alpha-As2Te3 in C2/m, S on Te's site, on the 4i site with 3 As neighbours at a mean 2.82 Å
functional: DD-RSH-CAM
nearest-neighbour distance dNN of S (neighbour: As), charge 0: 2.19 Å
S off-site displacement, q = 0: 0.42 Å

As2Se3 in C2/m, S on Se's site, on the 4i site with 3 As neighbours at a mean 2.64 Å
functional: DD-RSH-CAM
remark: this charge state isn't settled
nearest-neighbour distance dNN of S (neighbour: As), charge 0: 2.22 Å
S off-site displacement, q = 0: 0.17 Å
nearest-neighbour distance dNN of S (neighbour: As), charge -2: 2.31 Å
S off-site displacement, q = -2: 0.32 Å